DFT results

[SG4] Sc3O in R-3c, no. 167: electronic density of states near the Fermi level (within about 0.2 eV) = 1.132 states/eV per atom
[hybrid DFT (HSE06)] LaInOSe2 (100) surface in P4/nmm, no. 129, film thickness 8.2 Å: calculated minimum direct band gap = 2.393 eV
[hybrid DFT (HSE06)] Fe5Al4Si in P4/mmm, (110) surface, 4.0 Å film: net spin moment = 1.3 μB/atom
[DFT (PBEsol)] Ga4Al2P3As3 in P-4m2, no. 115: bulk modulus B_0 = 78 GPa
[hybrid DFT (HSE06)] TaV2Si6 in C222, no. 21: calculated band gap E_g = 0.0 eV
[PET-OMat-S (machine-learned potential)] ScInGaN3 in Cc, neutral In vacancy, 36-atom cell, from the pure elements: ΔE_f = 5.9 eV
[GW (G0W0@PBEsol)] Rb2SeCl6 in Fm-3m, no. 225, substitutional sulfur on the selenium site, 1 out of 4: calculated max. energy gap near E_F = 3.886 eV, calculated E_LUMO − E_HOMO = 3.886 eV
[DFT (r2SCAN)] Sr3CaCd4P6 in Cm, no. 8: conduction-band effective mass = 0.26 mₑ
[hybrid DFT (HSE06)] AlB2-type hafnium diboride, substitutional aluminum on the hafnium site, Al doping level: 12.5%: electronic density of states near the Fermi level (within about 0.4 eV) = 0.073 states/eV per atom
[DFT (r2SCAN)] manganese aluminium boride MAB phase, substitutional chromium on the aluminum site, 1 out of 5: electronic density of states near the Fermi level (within about 0.4 eV) = 0.441 states/eV per atom, spin polarization near the Fermi level = 37.06 %, total spin moment m_s of the cell = 7.982 Bohr magnetons, largest on-site spin moment = 2.243 Bohr magnetons
[DFT-LDA] PtSi, (100) film, about 8 Å thick: electronic density of states near the Fermi level (within about 0.2 eV) = 0.358 states/eV per atom
[hybrid DFT (HSE06)] Mg2HgS3 (010) surface in Fdd2, no. 43, film thickness 18.2 Å: calculated band gap E_g = 2.9 eV
[DFT (r2SCAN)] Nb2RuTe4, (110) film, about 11 Å thick (on the ordered crystal's own axes): electronic density of states near the Fermi level (within about 0.2 eV) = 0.290 states/eV per atom
[hybrid DFT (HSE06)] BaAu4As2, (100)-oriented film, thickness ≈ 12 Å, indices referred to the ordered cell: work function Φ = 3.5 eV
[DFT (r2SCAN)] Zr2TiNb3N6 in P3m1, C substituting for N (site 3 of 6), 1 in 24: a = 3.039 Å, unit-cell parameter c = 16.42 Å, average nearest-neighbor distance at the 6-coordinate dopant site = 2.236 Å, change in cell volume per atom = 0.273 %
[DFT (r2SCAN)] Co5NiCu in R3m, no. 160: net spin moment = 1.4 μB/atom